[r2SCAN] monoclinic GaZrF5 (gallium zirconium fluoride) (space group P21/c, no. 14): formation energy from the elements = -3.4 eV per atom
[r2SCAN] hexagonal Nd3CuSnS7 (neodymium copper tin sulfide) (space group P63, no. 173): G-modulus = 25.2 GPa, elastic modulus = 65.8 GPa, lateral contraction ratio ν = 0.31, theoretical density = 5.08 g/cm3, bulk modulus under hydrostatic loading = 52.4 GPa, universal anisotropy index (5G_V/G_R + K_V/K_R − 6) = 2.7 [experimental value: density 5.267 g/cm³ (hexagonal, calculated from X-ray cell)]
[r2SCAN] orthorhombic Mg2Rh5Si3 (magnesium rhodium silicide) (space group Cmc21, no. 36): Rh 4d partial density of states at the Fermi level per eV per Rh atom = 0.51, Si 3p partial density of states at the Fermi level per eV per Si atom = 0.30
[r2SCAN] orthorhombic BaYCuSi3 (barium yttrium copper silicide) (space group Fmmm, no. 69): mean Ba Bader volume = 24.6 Å3, mean Y Bader volume = 17.7 Å3, mean Cu Bader volume = 18.7 Å3, mean Si Bader volume = 23.4 Å3
[r²SCAN shifted to the HSE06 gap] triclinic Y3AgO6 (yttrium silver oxide) (space group P-1, no. 2): calculated onset energy in excess of the band gap E_g = 0.22 eV, direct absorption edge (α = 10 μm⁻¹) = 3.03 eV, direct absorption coefficient at 589 nm = 0.00 per μm, η_max of an ideal 0.5 μm thick solar cell (direct transitions only) = 8.2 %
[r2SCAN] orthorhombic Sc-Hf-Zr compound Sc2Hf2Zr (space group Cmcm, no. 63): formation energy from the elements = 0.1 eV per atom
[r²SCAN+U] monoclinic KCuScF6 (potassium copper scandium fluoride) (space group C2, no. 5): cell volume per atom = 16 Å³/atom
[r2SCAN] Bi3B7O12 (space group P-1): mean Bi Bader volume = 30.1 Å3, mean B Bader volume = 1.4 Å3, mean O Bader volume = 14.9 Å3
[r2SCAN] rhombohedral Ca-Sc-Mg-Au compound CaSc2MgAu4 (space group R-3m, no. 166): hyperbolic bandwidth = 0.00 eV, mean interband ε″ (800–2500 nm) = 42
[r2SCAN] monoclinic CdHf(PO4)2 (space group C2/m, no. 12): calculated minimum direct band gap with spin-orbit coupling = 4.63 eV
[HSE06] orthorhombic Ag2InSnSe4 (silver indium tin selenide) (space group Pmn21, no. 31): calculated E_g = 0.0 eV
[r²SCAN+U] trigonal La3Al2MoO9 (lanthanum aluminum molybdenum oxide) (space group P-3m1, no. 164): effective mass of electrons = 0.65 m_0
[r2SCAN] orthorhombic Rh2GeP (space group Pmc21, no. 26): Rh 4d partial density of states at the Fermi level per eV per Rh atom = 0.16, Ge 4s partial density of states at the Fermi level per eV per Ge atom = 0.022, Ge 4p partial density of states at the Fermi level per eV per Ge atom = 0.088, P 3p partial density of states at the Fermi level per eV per P atom = 0.12
[r2SCAN] monoclinic Zr-Ti-Bi compound Zr2Ti3Bi2 (space group C2/m, no. 12): shortest Ti–Bi distance = 2.84 Å, shortest Zr–Ti distance = 3.02 Å
[r2SCAN] monoclinic ScGaO3 (scandium gallium oxide) (space group C2/c, no. 15): ratio of bulk modulus to shear modulus = 2.39, longitudinal acoustic velocity = 7.53 km s⁻¹, transverse elastic wave velocity v_t = 3.90 km s⁻¹, average sound velocity = 4.36 km s⁻¹, T_Debye = 572 K, minimum lattice thermal conductivity = 1.6 W/mK
[r2SCAN] orthorhombic Pd-Al-Sn compound Pd8AlSn2 (space group Immm, no. 71): worst-axis ρ_0λ = 17.4 ×10⁻¹⁶ Ω m²
[r2SCAN] cubic Y-Sc-Pd-Au compound YScPdAu (space group F-43m, no. 216): optical reflectivity R at 450 nm = 24 %, optical reflectivity R at 550 nm = 50 %, optical reflectivity R at 633 nm = 57 %, optical reflectivity R at 650 nm = 58 %
[r²SCAN+U+rVV10 shifted to the HSE06 gap] rhombohedral VF3·3H2O (space group R3m, no. 160): n_∞ = 1.48, high-frequency relative permittivity = 2.19, refractive index n (λ = 589 nm) = 1.49, birefringence Δn at long wavelengths = 0.063, birefringence value (Δn) at λ = 589 nm = 0.064, Abbe no. = 69
[r2SCAN] tetragonal V-Fe-Ni-Pt compound VFeNiPt (space group I-4m2, no. 119): magnitude of the spin contribution to the vanadium magnetic moment in the presence of SOC = 1.59 μB, magnitude of the spin contribution to the iron magnetic moment in the presence of SOC = 2.86 μB, magnitude of the spin contribution to the nickel magnetic moment in the presence of SOC = 0.44 μB, magnitude of the spin contribution to the platinum magnetic moment in the presence of SOC = 0.18 μB, net μ_spin (SOC) = 1.52 μB per formula unit
[r²SCAN+rVV10] Zr4SiTe5 (space group C2/m): G-modulus = 37.7 GPa, elastic modulus = 92.6 GPa, lateral contraction ratio ν = 0.23, theoretical density = 6.31 g/cm3, bulk modulus under hydrostatic loading = 56.7 GPa, universal anisotropy index (5G_V/G_R + K_V/K_R − 6) = 0.33
[r2SCAN] hexagonal Ho-Ag-Pb compound HoAgPb (space group P63mc, no. 186): elastic constant C11 = 131 GPa, elastic constant C12 = 70.3 GPa, elastic constant C13 = 38.4 GPa, elastic constant C33 = 108 GPa, elastic constant C44 = 45.0 GPa
[r2SCAN] monoclinic BaLa2F8 (barium lanthanum fluoride) (space group C2/m, no. 12): mean Ba Bader volume = 25.5 Å3, mean La Bader volume = 17.8 Å3, mean F Bader volume = 14.8 Å3
[r2SCAN] monoclinic Zr2Co2Si (zirconium cobalt silicide) (space group C2/c, no. 15): elastic constant C11 = 261 GPa, elastic constant C12 = 126 GPa, elastic constant C13 = 144 GPa, elastic constant C22 = 230 GPa, elastic constant C23 = 146 GPa, elastic constant C33 = 205 GPa
[r2SCAN] tetragonal SrHfN2 (strontium hafnium nitride) (space group I-42d, no. 122): cell volume per atom = 18 Å³/atom